Calculated properties

With PET-OMAD-S (machine-learned potential), we obtain for Cs2HgSiSe4 in I-4 a bulk modulus B_0 of 22 GPa.
Calculations on MoIr5 in Cmmm with PBEsol yield a bulk modulus B_0 of 370 GPa.
With PBEsol, we obtain for orthorhombic La-Pd-Ir-Ga compound La2PdIrGa4 in Amm2 a bulk modulus B_0 of 74 GPa.
Calculations on tetragonal silver copper gallium selenide (AgCuGa2Se4) in I-42m with PET-OMAD-S (machine-learned potential) yield a bulk modulus B_0 of 62 GPa.
With PBEsol, we obtain for Lu2Tl2SSe3 in P3m1 a bulk modulus B_0 of 48 GPa.
Calculations on tetragonal niobium cobalt silicide (NbCoSi2) in P4/nmm with HSE06 yield a bulk modulus B_0 of 196 GPa.
Calculations on orthorhombic tantalum niobium nitride (TaNbN2) in Fmmm with PET-OMAD-S (machine-learned potential) yield a bulk modulus B_0 of 278 GPa.
With PBEsol, we obtain for Sc3Y2N5 in Immm a bulk modulus B_0 of 192 GPa.
With Stillinger-Weber (force field), we obtain for trigonal HgCd5STe5 in P3m1 a bulk modulus B_0 of 45 GPa.
With PBEsol, we obtain for Rh5PtAu2Zn4 in I4/mmm a bulk modulus B_0 of 207 GPa.
Calculations on monoclinic Mg-Zn-Al compound Mg2ZnAl6 in C2/m with PBEsol yield a bulk modulus B_0 of 65 GPa.
With PET-OMAD-S (machine-learned potential), we obtain for trigonal Sr-Mg-Ag-Zn compound SrMgAg2Zn2 in P-3m1 a bulk modulus B_0 of 52 GPa.
With PET-OMat-S (machine-learned potential), we obtain for CaInLaGa in F-43m a bulk modulus B_0 of 40 GPa.
Calculations on TiPd5 in Cmmm with PBEsol yield a bulk modulus B_0 of 203 GPa.
With PBEsol, we obtain for InAl3Bi4 in P3m1 a bulk modulus B_0 of 41 GPa.
Calculations on Pd4Te7Se in P3m1 with PBEsol yield a bulk modulus B_0 of 70 GPa.
With PET-OMat-S+D3(BJ) (machine-learned potential), we obtain for triclinic AlGaIn2Sb2P2 in P1 a bulk modulus B_0 of 58 GPa.
With MACE-MPA-0+D3(BJ) (machine-learned potential), we obtain for MgHgZn2S4 in P3m1 a bulk modulus B_0 of 67 GPa.
Calculations on trigonal yttrium indium nitride (YInN2) in P3m1 with PET-OMat-S (machine-learned potential) yield a bulk modulus B_0 of 107 GPa.
With MACE-MPA-0 (machine-learned potential), we obtain for KIn3Br4 in Cmmm a bulk modulus B_0 of 18 GPa.
Calculations on cubic sodium lithium silver arsenide (NaLiAgAs) in F-43m with PBEsol yield a bulk modulus B_0 of 52 GPa.
With PBEsol, we obtain for monoclinic Zn4Au4AgMgBa2 in C2/m a bulk modulus B_0 of 66 GPa.
With SevenNet-l3i5 (machine-learned potential), we obtain for tetragonal Ni-Al compound NiAl5 in I4/mcm a bulk modulus B_0 of 98 GPa.
With PET-OMAD-S (machine-learned potential), we obtain for Sc4PSb3 in Cmmm a bulk modulus B_0 of 72 GPa.